Computed values

According to r²SCAN, EuYSi4N7 (P63mc) (remark: has imaginary modes; without LO-TO splitting) has a top optical phonon of 1057 cm⁻¹.